{"compound": "Ni4B3", "space_group": "C2/c", "system": "interstitial Cl", "method": "r2SCAN", "excess volume of the cell with one added Cl atom over the pristine cell [Å³]": 22.1, "change in total magnetic moment of the cell on adding one Cl atom [μB]": 0.00}
{"compound": "B2Ni5", "space_group": "C2/c", "system": "interstitial Cl", "method": "r2SCAN", "remark": "with one B atom pushed out of its site", "excess volume of the cell with one added Cl atom over the pristine cell [Å³]": 16.9}
{"compound": "Ge2Zr", "space_group": "Cmcm", "system": "interstitial Cl", "method": "r2SCAN", "excess volume of the cell with one added Cl atom over the pristine cell [Å³]": 35.8, "change in total magnetic moment of the cell on adding one Cl atom [μB]": 0.00}
{"compound": "HfN4Sc3", "space_group": "Cmmm", "system": "interstitial Cl", "method": "r2SCAN", "excess volume of the cell with one added Cl atom over the pristine cell [Å³]": 22.1, "change in total magnetic moment of the cell on adding one Cl atom [μB]": 0.00}
{"compound": "Bi3Sc4Te", "space_group": "Cmmm", "system": "interstitial Cl", "method": "r²SCAN+rVV10", "excess volume of the cell with one added Cl atom over the pristine cell [Å³]": 30.3, "change in total magnetic moment of the cell on adding one Cl atom [μB]": 0.00}
{"compound": "Ba3Zr2O7", "space_group": "I4/mmm", "system": "interstitial Cl", "method": "r2SCAN", "remark": "with one O atom pushed out of its site", "excess volume of the cell with one added Cl atom over the pristine cell [Å³]": 23.0}
{"compound": "CNTi2", "space_group": "R-3m", "system": "interstitial Cl", "method": "r2SCAN", "excess volume of the cell with one added Cl atom over the pristine cell [Å³]": 19.8, "change in total magnetic moment of the cell on adding one Cl atom [μB]": 0.00}
{"compound": "CdTe2Zn", "space_group": "P-4m2", "system": "interstitial Cl", "method": "r²SCAN+rVV10", "excess volume of the cell with one added Cl atom over the pristine cell [Å³]": 25.0, "change in total magnetic moment of the cell on adding one Cl atom [μB]": 1}
{"compound": "Pt13B2", "space_group": "P-1", "system": "interstitial Cl", "method": "r2SCAN", "excess volume of the cell with one added Cl atom over the pristine cell [Å³]": 11.2, "change in total magnetic moment of the cell on adding one Cl atom [μB]": 0.00}
{"compound": "Nb8Ni2PdSb4", "space_group": "I-42m", "system": "interstitial Cl", "method": "r2SCAN", "excess volume of the cell with one added Cl atom over the pristine cell [Å³]": 18.6, "change in total magnetic moment of the cell on adding one Cl atom [μB]": 0.00}
{"compound": "AlCNb3", "space_group": "Cmcm", "system": "interstitial Cl", "method": "r2SCAN", "remark": "with one C atom pushed out of its site", "excess volume of the cell with one added Cl atom over the pristine cell [Å³]": 16.2}
{"compound": "C2Nb3Sn2Ti", "space_group": "P3m1", "system": "interstitial Cl", "method": "r2SCAN", "excess volume of the cell with one added Cl atom over the pristine cell [Å³]": 31.4, "change in total magnetic moment of the cell on adding one Cl atom [μB]": 0.00}